Calculated properties

r²SCAN+rVV10 predicts that AgNOSi in #63 has a density of states within about 0.2 eV of the Fermi energy of 0.320 states/eV per atom.

SOGGA predicts that Al6TiW2 in #21 has a density of states within about 0.2 eV of the Fermi energy of 0.781 states/eV per atom.

HISS gives Pd3Cu2AgIn2 in R3m a density of states within about 0.2 eV of the Fermi energy of 0.282 states/eV per atom.

hybrid DFT (HSE06) gives AlPd2Y in #194 a density of states within about 0.2 eV of the Fermi energy of 0.460 states/eV per atom, a modulus of rigidity (Hill average) of 33.27 GPa, a VRH-averaged elastic modulus E of 90.54 GPa, an elastic stiffness coefficient c11 of 158.2 GPa, an elastic stiffness coefficient c12 of 103.1 GPa and an elastic stiffness coefficient c13 of 77.01 GPa.